Computed values

Q: What does PBEsol give for BaCaMo4O8 (Amm2) (+2.4% uniaxial strain along [001])?
A: The lowest q = 0 optical phonon frequency ν_opt (minus sign if imaginary) is 83.59 cm^-1.